Computed values

pristine W(110), reaction TaCl5 → TaCl4* + Cl* at a full inhibitor layer of aniline (bound by aniline → C6H6N* + ½ H2; 2.0 per nm²), 1.48 nm² cell by optB88-vdW//r²SCAN+rVV10 (remark: not checked against measurements; the inhibitors move aside, over an unknown barrier) => transition-state energy (relative to the separated reactants) -2.26 eV, activation barrier (from the adsorbed state) 0.23 eV, reaction energy (from the separated reactants to the adsorbed products) -3.37 eV
bare Cu(111), reaction Hf(NMe2)4 → Hf(NMe2)3* + NMe2* (Hf(NMe2)4 = tetrakis(dimethylamido)hafnium) at a full inhibitor layer of iodoethane (bound by EtI → C2H5* + I*; 2.7 per nm²), 1.48 nm² cell by optB88-vdW//r²SCAN+rVV10 (remark: not checked against measurements; an unconfirmed saddle; the inhibitors move aside, over an unknown barrier) => transition-state energy (relative to the separated reactants) 0.77 eV, activation barrier (from the adsorbed state) 1.66 eV
Si(100)-(2×1), with one H on each dimer atom, reaction Si-H* + Ru(cymene)(chd) → Si-Ru(cymene)(chd·H)* (Ru(cymene)(chd) = (1,3-cyclohexadiene)(p-cymene)ruthenium), 1.18 nm² cell by r²SCAN+rVV10 (remark: this method missed its lab check on barriers; a lower path may exist; the saddle covers only part of the step) => transition-state energy (relative to the separated reactants) 0.73 eV
OH-terminated amorphous SiO2 (4.1 OH nm⁻²), reaction Ru(tmm)(CO)3 → Ru(tmm)(CO)2* + CO (Ru(tmm)(CO)3 = tricarbonyl(trimethylenemethane)ruthenium) at a full inhibitor layer of methanesulfonic acid (bound by MeSO3H + OH* → CH3SO3* + H2O; 3.4 per nm²), less one molecule per cell,, 1.45 nm² cell by rev-vdW-DF2//r²SCAN+rVV10 (remark: not checked against measurements; one patch of a glass that a learned potential made; the slab has a lower form) => transition-state energy (relative to the separated reactants) 1.24 eV, activation barrier (from the adsorbed state) 1.99 eV, shift of the transition-state energy by the inhibitor (inhibited less uninhibited surface, each at its best site) 0.15 eV
a-Si3N4 slab terminated by NH2 (4.3 nm⁻²) and NH (4.3 nm⁻²), reaction MoF6 → MoF5* + F* at a full inhibitor layer of acetic acid (bound by AcOH + NH2* → C2H3O2* + NH3; 4.3 per nm²), less one molecule per cell,, 1.16 nm² cell by optB88-vdW//r²SCAN+rVV10 (remark: not checked against measurements; its edge-sharing tetrahedra may be unusually reactive; one patch of a glass that a learned potential made; the slab has a lower form) => transition-state energy (relative to the separated reactants) -0.26 eV, activation barrier (from the adsorbed state) 0.52 eV, shift of the transition-state energy by the inhibitor (inhibited less uninhibited surface, each at its best site) 0.34 eV, reaction energy (from the separated reactants to the adsorbed products) -1.24 eV
bare amorphous Al2O3, reaction [C4H12NSi]* + MoCl5 → Cl* + [C4H12NSi]MoCl4* at a full inhibitor layer of (dimethylamino)trimethylsilane (bound by SiMe3(NMe2) → SiC4H12N* + CH3*; 0.9 per nm²), 1.11 nm² cell by r²SCAN+rVV10 (remark: not checked against measurements; from a constrained structure, not a true saddle; one patch of a glass that a learned potential made; the true top may be higher) => transition-state energy (relative to the separated reactants) 0.31 eV, activation barrier (from the adsorbed state) 1.71 eV
disordered RuO2 on Ru(0001) with an OH density of 3.8 nm⁻² (ruthenium native-oxide model), reaction BuPO3H2 → O2P(OH)Bu* + H* (by O-H scission; BuPO3H2 = butylphosphonic acid), 1.57 nm² cell by optB88-vdW//r²SCAN+rVV10 (remark: r2SCAN+rVV10 missed its lab check on barriers; a lower path may exist; a structure isn't fully relaxed; its electronic state is in doubt; one patch of a glass that a learned potential made) => transition-state energy (relative to the separated reactants) -1.73 eV
pristine Ru(0001), reaction Hf(NEtMe)4 → C12H31HfN4* + H* (by C-H scission; Hf(NEtMe)4 = tetrakis(ethylmethylamido)hafnium) at a full inhibitor layer of acetic acid (bound by AcOH → C2H3O2* + ½ H2; 7.6 per nm²), less one molecule per cell,, 1.57 nm² cell by optB88-vdW//r²SCAN+rVV10 (remark: not checked against measurements) => transition-state energy (relative to the separated reactants) 0.41 eV, activation barrier (from the adsorbed state) 1.35 eV, shift of the transition-state energy by the inhibitor (inhibited less uninhibited surface, each at its best site) 3.03 eV, reaction energy (from the separated reactants to the adsorbed products) 0.29 eV
pristine Mo(110), reaction [C2H5O]* + Mo(PhEt)2 → [C2H5O]Mo(PhEt)* + PhEt (Mo(PhEt)2 = bis(ethylbenzene)molybdenum) at a full inhibitor layer of ethanol (bound by EtOH → C2H5O* + ½ H2; 5.9 per nm²), 1.54 nm² cell by r²SCAN+rVV10 (remark: not checked against measurements; from a constrained structure, not a true saddle) => transition-state energy (relative to the separated reactants) 3.69 eV, activation barrier (from the adsorbed state) 4.19 eV
OH-terminated amorphous HfO2 (6.7 OH nm⁻²), reaction [C2H5S]* + HfCp(NMe2)3 → NMe2* + [C2H5S]Hf(C5H5)(NMe2)2 (HfCp(NMe2)3 = (cyclopentadienyl)tris(dimethylamido)hafnium) at a full inhibitor layer of ethanethiol (bound by EtSH + OH* → C2H5S* + H2O; 3.3 per nm²), less one molecule per cell,, 1.19 nm² cell by r²SCAN+rVV10 (remark: not checked against measurements; a lower path may exist; from a constrained structure, not a true saddle; one patch of a glass that a learned potential made; the products lie above the transition state) => transition-state energy (relative to the separated reactants) -0.21 eV
amorphous MoO3 with 4.1 × 10¹⁴ OH/cm² (model of Mo native oxide), reaction Hf(NMe2)4 → Hf(NMe2)3* + NMe2* (Hf(NMe2)4 = tetrakis(dimethylamido)hafnium) at a full inhibitor layer of acetic acid (bound by AcOH + OH* → C2H3O2* + H2O; 4.1 per nm²), 1.46 nm² cell by HSE06-D3(BJ)//r²SCAN+rVV10 (remark: not checked against measurements; a lower path may exist; a structure isn't fully relaxed; from a constrained structure, not a true saddle; one patch of a glass that a learned potential made; other bonds change too; the reference layer relaxed to a lower form) => transition-state energy (relative to the separated reactants) -0.61 eV, shift of the transition-state energy by the inhibitor (inhibited less uninhibited surface, each at its best site) 0.20 eV
AlN(0001) fully covered by NH2 and NH3 in a 3:1 ratio, one per top Al site, reaction MoO2Br2 → MoO2Br2* (in which the surface's N-H bond parts), 1.00 nm² cell by optB88-vdW//r²SCAN+rVV10 (remark: r2SCAN+rVV10 missed its lab check on barriers; the polar slab has an unscreened field) => transition-state energy (relative to the separated reactants) 0.02 eV
clean TiN(100) surface, reaction [C4H9S]* + Ru(EtCp)2 → EtCp* + [C4H9S]Ru(EtCp) (Ru(EtCp)2 = bis(ethylcyclopentadienyl)ruthenium) at a full inhibitor layer of butanethiol (bound by BuSH → C4H9S* + ½ H2; 5.6 per nm²), 1.78 nm² cell by optB88-vdW//r²SCAN+rVV10 (remark: not checked against measurements; from a constrained structure, not a true saddle; the reference layer relaxed to a lower form) => transition-state energy (relative to the separated reactants) 7.19 eV
hydrogenated amorphous carbon (a-C:H) with 36% H (modelled as C96H54), reaction C=C + HF → C(F)-CH of one molecule with one C=C bond, at one 1.34 Å bond picked as typical, with the attacked C bonded to 3 C, and the double bond's other C to 1 H and 2 C at angles of 118° and 118° to the bond by rev-vdW-DF2 on r²SCAN+rVV10 geometries (remark: barely checked against measurements; the glass is a bond-switching model; probably about 0.2 eV too low, to judge by coupled cluster on molecules) => transition-state energy (relative to the free gas and the empty glass) 1.85 eV, activation barrier (from the molecule's lowest state beside the bond) 0.74 eV
OH-terminated amorphous InGaZnO4 (6.9 OH nm⁻²), reaction [C4H9S]* + Ru(EtCp)2 → EtCp* + [C4H9S]Ru(EtCp) (Ru(EtCp)2 = bis(ethylcyclopentadienyl)ruthenium) at a full inhibitor layer of butanethiol (bound by BuSH + OH* → C4H9S* + H2O; 5.2 per nm²), less one molecule per cell,, 1.16 nm² cell by r²SCAN+rVV10 (remark: not checked against measurements; a lower path may exist; from a constrained structure, not a true saddle; one patch of a glass that a learned potential made; the slab has a lower form) => transition-state energy (relative to the separated reactants) 3.85 eV, activation barrier (from the adsorbed state) 4.55 eV
non-crystalline SiCN hydrogenated to 39 at.% H (cell formula Si36N22C28H54), reaction Si-CH3 + HF → Si-F + CH4 of one molecule with one Si-CH3 bond, at one 1.86 Å bond picked as typical, with the attacked Si bonded to 3 N and 1 C, and the leaving C to 3 H and 1 Si at angles of 109°, 112° and 113° to the bond by r²SCAN on r²SCAN+rVV10 geometries (remark: barely checked against measurements; the glass is a bond-switching model; probably about 0.2 eV too low, to judge by coupled cluster on molecules) => transition-state energy (relative to the free gas and the empty glass) 1.49 eV, activation barrier (from the molecule's lowest state beside the bond) 1.87 eV